Simulation summary

gaseous As(NEt2)2(OH)⁻, doublet, anion of: bis(diethylamino)(hydroxy)arsine by ωB97X-D3(BJ) (remark: the ion is at best metastable) => shortest distance from the central arsenic atom to a ligand nitrogen atom 1.880 Å, longest center-to-ligand As–N distance 2.035 Å, d(As–O) 2.057 Å, bond angle ∠(N–As–N) 87 °, smallest angle between As–N and As–O bonds at the same As atom 87 °, largest N–As–O bond angle 165 °